Within PBEsol, the (010) surface of CuNi3Sn2Sb [Cm] (9.9 Å film) is found to have a DOS within ~0.2 eV of E_F of 0.623 states/eV per atom. The (101) surface of CuAl2Se4 [I-42m] (4.8 Å film) was studied in optB86b-vdW, where its DOS within ~0.2 eV of E_F equals 1.044 states/eV per atom. Within HSE06, a (110) film of Co2PtAl3 (about 8 Å thick (on the ordered crystal's own axes), with Ru for the outermost Al) is found to have a DOS within ~0.2 eV of E_F of 0.331 states/eV per atom, a spin polarisation of the electronic states near the Fermi level of -5.25 % and a highest spin moment of any atom of 2.008 Bohr magnetons. Within r2SCAN+SOC, the (100) surface of Y₃GeTe₂ [#71] (film thickness 8.4 Å) is found to have a DOS within ~0.2 eV of E_F of 0.521 states/eV per atom.